[r²SCAN] m-HfO2, (N_O + Al_Hf) complex (remark: Al_Hf–N_O(+4) has rearranged away from the named sites): transition level ε(+4/+3) measured from the VBM = 0.19 eV
[r²SCAN with HSE06 band edges] ScTiSbO6 [P-31c], point defect V_Sb: number of unpaired electrons (q = -5) = 0.00
[r²SCAN] MgAu5Ga [P4/mmm], (100) surface plane, outermost layer half a plane of MgAu2, subsurface Au3Ga: work function Φ = 4.6 eV
[r²SCAN] Fe2AlB2 [Cmmm], (010) surface, ending in half a plane of Al over Fe: outward shift δz of outer Al atoms with respect to mid-slab = -0.04 Å
[r²SCAN+rVV10 with HSE06 band edges] Ca2AuSb [Fm-3m], Sn on Sb's site: transition level ε(0/-1) measured from the VBM = 0.00 eV, transition level ε(0/-1) measured down from the CBM = 0.36 eV
[r²SCAN+rVV10 with HSE06 band edges] Zn3In2Se6 [R3], point defect Li_Zn (remark: further charges may be stable): luminescence band width at 300 K for capture of an electron by the defect with charge 0 = 0.35 eV
[r²SCAN] MnFe4Si3 [Amm2], (011) surface, ending in 2 Si over 2 Fe and 2 Fe: work function Φ = 4.9 eV
[HSE] SrIn2O4 [Pnma], Sr on In's site, site 4c at 0.07 0.25 0.39: ZPL position for electron capture by a center of charge 0 = 2.72 eV, lattice reorganization energy λ (e⁻ capture, initial q = 0) = 0.92 eV, average phonon energy ⟨ħω⟩ for electron trapping at a defect of charge 0 = 50 meV, lower bound on the HR factor for electron capture at charge 0 = 18.4, classical electron capture barrier ΔE_b (initial charge 0) = 0.87 eV, luminescence band maximum for radiative capture of an electron by the defect with charge 0 = 1.80 eV
[r²SCAN] Zr2Sn [Pnma], (210) surface, ending in Sn over 2 Zr: tensile surface stress τ averaged over in-plane directions = 2.2 N/m
[r²SCAN+U] AgVP2O7 [P2_1/c], (001) surface plane, outermost layer 2 O, subsurface P2O, 2 O and O: occupied surface-state energy relative to the VBM = 0.46 eV, tensile surface stress τ averaged over in-plane directions = 0.2 N/m
[HSE] ordered In0.5Al0.5N [Pmc2_1], (110) surface plane, outermost layer InAlN2, subsurface InAlN2, from the bulk band edges: ionization potential (IP) = 5.9 eV
[r²SCAN with HSE06 band edges] YBi(PO4)2 [I-4m2], point defect Bi_Y, Δμ at the growth limit of lowest defect ΔH_f (remark: further charges may be stable): E_form at the VBM (q = 0) = 0.08 eV, E_form at the VBM (q = -1) = 5.41 eV, E_form at the VBM (q = -2) = 9.82 eV, E_form at the VBM (q = -3) = 15.02 eV, E_form at the VBM (q = -4) = 19.55 eV
[r²SCAN+rVV10] Y3AlC3 [Pmma], (001) surface plane, outermost layer Al, subsurface Al: work function Φ = 4.4 eV
[r²SCAN+rVV10 with HSE06 band edges] AgCuCdSiTe4 [I-4], point defect V_Cd, Δμ at the growth limit of lowest defect ΔH_f (remark: further charges may be stable): ΔH_f (E_F = E_VBM + E_g/2) = 0.38 eV
[r²SCAN with HSE06 band edges] SrCaNF [R3m], point defect C_N, Δμ at the growth limit of lowest defect ΔH_f (remark: further charges may be stable): E_form at the VBM (q = +1) = 1.82 eV, E_form at the VBM (q = 0) = 3.06 eV, E_form at the VBM (q = -1) = 5.07 eV
[r²SCAN+rVV10] CaAl2Te4 [P4/nbm], self-trapped hole (remark: no self-trapped carrier was found): trapping energy = 0.00 eV
[r²SCAN] RuAl0.5Sc0.5 [Pm-3m], random alloy: heat of mixing = 19.3 meV/atom, regular-solution coefficient of the mixing energy = 0.155 eV per shared site, density = 7.70 g/cm3, relative volume deviation from Vegard's law = 0.4 %
[r²SCAN+rVV10 with HSE06 band edges] As2Se3 [P-1], Se on As's site, site 2i at 0.39 0.69 0.67, in the growth that favours it most: E_form at the VBM (q = +1) = 0.46 eV, E_form at the VBM (q = 0) = 1.08 eV, E_form at the VBM (q = -1) = 1.95 eV
[r²SCAN] ZrGeTe [P4/nmm], point defect V_Zr^{0}, under zirconium-rich conditions: defect formation enthalpy ΔH_f = 4.2 eV
[r²SCAN with HSE06 band edges] La3CuGeS7 [P63], Zr on La's site (remark: further charges may be stable): transition level ε(+1/0) measured from the VBM = 1.99 eV, transition level ε(+1/0) measured down from the CBM = 0.71 eV
[r²SCAN] zinc-blende Si0.5Ge0.5, (Sn_Ge + Ga_Si) complex, ordered arrangement of the alloy atoms: minimum energy found with respect to the nearest pair for charge -1 and defect–defect distance 4.6 Å = -0.10 eV
[r²SCAN] CsN3O4 [Pca2_1], (110) surface plane, outermost layer Cs, subsurface O and Cs: occupied surface-state energy relative to the VBM = 0.40 eV, unoccupied surface-state position below the conduction band edge = 0.24 eV, tensile surface stress τ averaged over in-plane directions = 0.0 N/m
[r²SCAN with HSE06 band edges] Ag2Ta4O11 [R-3c], point defect V_Ta, Wyckoff site 6b, x = 0, y = 0, z = 0, at equilibrium with the host's decomposition phases (remark: further charges may be stable): E_form at the VBM (q = -4) = 11.86 eV, E_form at the VBM (q = -5) = 13.43 eV
[DD-RSH-CAM] K-phase YSiO2N [C2/c], N vacancy, site 8f at 0.1 0.34 0.12 (remark: By its imaginary polar vibration the perfect crystal would distort at 0 K, and these numbers are for the undistorted form): transition level ε(+3/+1) measured from the VBM = 2.28 eV, transition level ε(+3/+1) measured down from the CBM = 4.83 eV, transition level ε(+1/-1) measured from the VBM = 5.69 eV, transition level ε(+1/-1) measured down from the CBM = 1.42 eV